Relaxed structures from a DFT study of BF3 adsorbed on Si0.5Ge0.5(100), with OH on each dimer's Si and H on its Ge, on alternate sides of the row

They can include metastable forms and reference structures, such as a clean host or a free molecule. Learned potentials proposed many of the starting structures, and made any amorphous part.

A slab (BF3Ge28H24O4Si28), relaxed in r2SCAN+rVV10 with the first 32 atoms held:
88
Lattice="11.0667 0 0 0 11.0667 0 0 0 28" pbc="T T F"
H 3.598 0.842 5.015
H 9.121 0.841 5.006
H 4.704 1.916 5.021
H 10.257 1.954 5.036
H 0.807 3.582 5.037
H 6.372 3.599 5.017
H 1.93 4.685 5.029
H 7.483 4.721 5.046
H 9.133 6.326 5.044
H 3.584 6.371 5
H 4.724 7.489 5.036
H 10.237 7.505 5.044
H 0.831 9.102 5.049
H 6.342 9.119 5.042
H 1.928 10.234 5.017
H 7.467 10.225 5.018
Ge 2.767 0 5.959
Ge 8.3 0 5.959
Si 0 2.767 5.959
Ge 5.533 2.767 5.959
Ge 2.767 5.533 5.959
Si 8.3 5.533 5.959
Si 0 8.3 5.959
Si 5.533 8.3 5.959
Si 1.383 1.383 7.343
Ge 6.917 1.383 7.343
Si 4.15 4.15 7.343
Ge 9.683 4.15 7.343
Si 1.383 6.917 7.343
Si 6.917 6.917 7.343
Ge 4.15 9.683 7.343
Ge 9.683 9.683 7.343
Si 2.721 2.809 8.674
Si 0.046 5.516 8.701
Ge 5.535 5.531 8.719
Ge 2.756 8.274 8.744
Si 8.257 8.309 8.688
Si 5.548 11.052 8.712
Ge 0.005 0.035 8.763
Ge 8.334 2.737 8.789
Ge 4.118 1.391 9.982
Ge 9.66 6.903 9.986
Si 1.359 4.13 10.13
Si 6.931 4.161 10.059
Si 1.401 9.69 10.07
Si 9.722 1.389 10.225
Ge 4.166 6.915 10.222
Ge 6.91 9.68 10.165
Ge 5.53 2.78 11.371
Si 8.275 5.545 11.354
Ge 11.052 8.311 11.384
Si 2.778 11.058 11.359
Ge 8.341 0.004 11.642
Si 0.029 2.763 11.573
Ge 2.722 5.487 11.608
Si 5.547 8.313 11.626
Si 1.473 1.311 12.816
Ge 9.616 4.224 12.838
Si 6.988 6.855 12.833
Si 4.108 9.779 12.834
Ge 6.84 1.455 12.937
Ge 4.203 4.078 12.948
Si 9.753 9.597 12.926
Ge 1.275 6.947 12.95
Si 0.558 10.545 13.972
Si 5.04 0.441 14.13
Si 6.02 5.114 14.102
Ge 8.806 7.757 14.142
Ge 2.304 8.838 14.103
Ge 3.278 2.162 14.162
Ge 7.737 3.371 14.152
Si 10.515 5.99 14.168
F 9.012 0.604 15.483
F 10.639 2.222 15.497
H 2.826 2.504 15.591
H 8.09 3.096 15.619
O 5.52 5.552 15.618
H 8.365 8.137 15.566
H 2.639 8.584 15.583
O 0.18 10.982 15.638
O 5.456 10.992 15.647
O 10.837 5.503 15.711
H 10.845 4.551 15.868
H 6.312 0.214 15.979
B 10.179 1.044 16.055
H 6.131 6.058 16.16
H 0.888 10.897 16.289
F 10.195 1.045 17.41

A slab (BF3Ge28H24O4Si28), relaxed in r2SCAN+rVV10 with the first 32 atoms held:
88
Lattice="11.0667 0 0 0 11.0667 0 0 0 28" pbc="T T F"
H 3.598 0.842 5.015
H 9.121 0.841 5.006
H 4.704 1.916 5.021
H 10.257 1.954 5.036
H 0.807 3.582 5.037
H 6.372 3.599 5.017
H 1.93 4.685 5.029
H 7.483 4.721 5.046
H 9.133 6.326 5.044
H 3.584 6.371 5
H 4.724 7.489 5.036
H 10.237 7.505 5.044
H 0.831 9.102 5.049
H 6.342 9.119 5.042
H 1.928 10.234 5.017
H 7.467 10.225 5.018
Ge 2.767 0 5.959
Ge 8.3 0 5.959
Si 0 2.767 5.959
Ge 5.533 2.767 5.959
Ge 2.767 5.533 5.959
Si 8.3 5.533 5.959
Si 0 8.3 5.959
Si 5.533 8.3 5.959
Si 1.383 1.383 7.343
Ge 6.917 1.383 7.343
Si 4.15 4.15 7.343
Ge 9.683 4.15 7.343
Si 1.383 6.917 7.343
Si 6.917 6.917 7.343
Ge 4.15 9.683 7.343
Ge 9.683 9.683 7.343
Si 2.725 2.807 8.676
Si 0.049 5.515 8.704
Ge 5.538 5.53 8.721
Ge 2.753 8.277 8.739
Si 8.256 8.306 8.689
Si 5.544 11.053 8.715
Ge 0 0.04 8.762
Ge 8.334 2.738 8.783
Ge 4.116 1.389 9.995
Ge 9.664 6.904 9.99
Si 1.367 4.13 10.133
Si 6.933 4.152 10.061
Si 1.403 9.7 10.061
Si 9.713 1.395 10.221
Ge 4.163 6.918 10.212
Ge 6.903 9.673 10.165
Ge 5.54 2.772 11.384
Si 8.287 5.529 11.356
Ge 11.064 8.318 11.375
Si 2.773 11.055 11.368
Ge 8.325 0.007 11.632
Si 0.035 2.757 11.565
Ge 2.737 5.492 11.608
Si 5.523 8.321 11.627
Si 1.453 1.296 12.818
Si 6.946 6.822 12.812
Ge 9.64 4.213 12.853
Ge 1.318 6.983 12.94
Si 9.795 9.656 12.901
Si 4.087 9.778 12.857
Ge 6.824 1.43 12.965
Ge 4.219 4.082 12.956
Ge 8.836 7.744 13.961
Ge 3.239 2.19 14.148
Si 6.046 5.08 14.142
Si 10.554 6.021 14.129
Ge 2.267 8.885 14.14
Si 0.515 10.623 14.108
Si 4.975 0.471 14.16
Ge 7.777 3.327 14.172
H 8.398 8.033 15.474
O 0.152 0.137 15.606
H 2.804 2.542 15.577
H 8.197 2.993 15.612
O 5.546 5.541 15.647
H 2.666 8.53 15.579
O 5.255 0.113 15.74
O 10.741 5.739 15.745
H 0.3 5.065 16.025
F 7.874 10.158 16.042
H 6.103 10.779 15.966
H 6.164 6 16.224
H 10.786 10.596 16.217
B 8.386 9.05 16.635
F 9.691 9.123 16.956
F 7.573 8.362 17.44

A slab (BF3Ge28H24O4Si28), relaxed in r2SCAN+rVV10 with the first 32 atoms held:
88
Lattice="11.0667 0 0 0 11.0667 0 0 0 28" pbc="T T F"
H 3.598 0.842 5.015
H 9.121 0.841 5.006
H 4.704 1.916 5.021
H 10.257 1.954 5.036
H 0.807 3.582 5.037
H 6.372 3.599 5.017
H 1.93 4.685 5.029
H 7.483 4.721 5.046
H 9.133 6.326 5.044
H 3.584 6.371 5
H 4.724 7.489 5.036
H 10.237 7.505 5.044
H 0.831 9.102 5.049
H 6.342 9.119 5.042
H 1.928 10.234 5.017
H 7.467 10.225 5.018
Ge 2.767 0 5.959
Ge 8.3 0 5.959
Si 0 2.767 5.959
Ge 5.533 2.767 5.959
Ge 2.767 5.533 5.959
Si 8.3 5.533 5.959
Si 0 8.3 5.959
Si 5.533 8.3 5.959
Si 1.383 1.383 7.343
Ge 6.917 1.383 7.343
Si 4.15 4.15 7.343
Ge 9.683 4.15 7.343
Si 1.383 6.917 7.343
Si 6.917 6.917 7.343
Ge 4.15 9.683 7.343
Ge 9.683 9.683 7.343
Si 2.723 2.808 8.674
Si 0.048 5.516 8.703
Ge 5.537 5.53 8.72
Ge 2.755 8.275 8.744
Si 8.256 8.306 8.687
Si 5.545 11.052 8.714
Ge 0.003 0.04 8.762
Ge 8.335 2.737 8.787
Ge 4.113 1.388 9.99
Ge 9.663 6.906 9.986
Si 1.367 4.131 10.131
Si 6.935 4.158 10.059
Si 1.4 9.697 10.066
Si 9.722 1.394 10.225
Ge 4.164 6.913 10.219
Ge 6.903 9.672 10.163
Ge 5.53 2.781 11.373
Si 8.282 5.54 11.353
Ge 11.051 8.323 11.377
Si 2.772 11.055 11.369
Si 0.043 2.762 11.573
Ge 2.729 5.487 11.615
Si 5.535 8.309 11.628
Ge 8.338 11.065 11.627
Si 1.466 1.301 12.832
Ge 9.647 4.236 12.842
Si 6.983 6.844 12.824
Si 4.096 9.773 12.843
Ge 6.827 1.431 12.927
Ge 1.29 6.975 12.936
Si 9.754 9.61 12.918
Ge 4.206 4.067 12.963
Si 0.515 10.576 14.038
Si 5.025 0.433 14.15
Ge 7.76 3.353 14.118
Si 6.029 5.105 14.113
Si 10.526 6.031 14.145
Ge 8.79 7.77 14.114
Ge 2.278 8.868 14.121
Ge 3.271 2.156 14.177
H 8.344 8.124 15.542
H 2.831 2.512 15.602
H 8.176 3.039 15.582
O 5.558 5.541 15.638
H 2.646 8.546 15.577
F 0.134 11.014 15.557
O 10.842 5.468 15.667
O 5.436 11.037 15.675
H 8.264 1.276 15.889
H 6.383 11.003 15.877
O 8.273 0.324 16.081
H 6.152 6.105 16.141
H 0.18 6.068 16.299
B 9.162 0.014 17.063
F 9.316 9.816 17.404
F 9.796 0.948 17.748
